Calculations on AlGa<sub>2</sub>InO<sub>6</sub> (R3, rhombohedral) with PBE yield a m<sub>h</sub>* (harmonic average over directions) of 1.686 m_0. With PBEsol, we obtain for Sn<sub>3</sub>GeSi<sub>2</sub>N<sub>8</sub> (Pm, monoclinic) (+1.5% (100) biaxial strain, out-of-plane dimension fixed) (remark: doubtful) a m<sub>h</sub>* (harmonic average over directions) of 1.689 m_0. Calculations on MoCrW<sub>2</sub>O<sub>12</sub> (Imm2, orthorhombic) with PBEsol (remark: doubtful) yield a m<sub>h</sub>* (harmonic average over directions) of 0.683 m_0. With revPBE+D3(BJ), we obtain for Zn<sub>2</sub>CdS<sub>3</sub> (P3m1, trigonal) (uniaxial strain ∥ [1-100]: -2.4%) a m<sub>h</sub>* (harmonic average over directions) of 0.535 m_0. Calculations on In3Al2GaN6 (P31m) with PBEsol yield a m<sub>h</sub>* (harmonic average over directions) of 0.336 m_0. Calculations on ZnAl2ZrN4 (Pm) (at 9 GPa) with RPBE (remark: doubtful) yield a m<sub>h</sub>* (harmonic average over directions) of 1.988 m_0. Calculations on KGeI<sub>3</sub> (Pm-3m, cubic) with PBEsol+D3 yield a m<sub>h</sub>* (harmonic average over directions) of 0.032 m_0. Calculations on ordered W<sub>0.25</sub>Mo<sub>0.75</sub>S<sub>2</sub> (Pmm2, orthorhombic) (+2% (010) biaxial strain) with r2SCAN+rVV10 yield a m<sub>h</sub>* (harmonic average over directions) of 0.652 m_0, a strain-induced change in total energy of 12.38 meV/atom and an average in-plane stress (tensile positive) of 5.494 GPa. With PBEsol+U, we obtain for ZrSnBa<sub>2</sub>O<sub>6</sub> (P4/mmm, tetragonal) (remark: doubtful) a m<sub>h</sub>* (harmonic average over directions) of 1.324 m_0. With PBE, we obtain for SnSrS<sub>3</sub> (P6<sub>3</sub>mc, hexagonal) (remark: doubtful: the gap is so narrow that the bands may be inverted) a m<sub>h</sub>* (harmonic average over directions) of 0.713 m_0. With WC, we obtain for HgCd<sub>2</sub>F<sub>6</sub> (P-3m1, trigonal) a m<sub>h</sub>* (harmonic average over directions) of 2.781 m_0. Calculations on ZrMg<sub>2</sub>SiO<sub>6</sub> (Pmm2, orthorhombic) with PW91 (remark: doubtful) yield a m<sub>h</sub>* (harmonic average over directions) of 1.605 m_0. With PBE, we obtain for SnHfPb<sub>2</sub>O<sub>6</sub> (P4/mmm, tetragonal) a m<sub>h</sub>* (harmonic average over directions) of 1.683 m_0. With SCAN, we obtain for SnTiCa<sub>2</sub>O<sub>6</sub> (P4/mmm, tetragonal) (in the unit cell of Pb<sub>2</sub>TiSnO<sub>6</sub>) (remark: doubtful) a m<sub>h</sub>* (harmonic average over directions) of 1.205 m_0. Calculations on Ga<sub>2</sub>AlInS<sub>6</sub> (Cm, monoclinic) with PBEsol (remark: doubtful) yield a m<sub>h</sub>* (harmonic average over directions) of 1.499 m_0. Calculations on SnBr<sub>2</sub> (Pnma, orthorhombic) (in the unit cell of SnCl<sub>2</sub>) with LDA (remark: doubtful) yield a m<sub>h</sub>* (harmonic average over directions) of 2.071 m_0.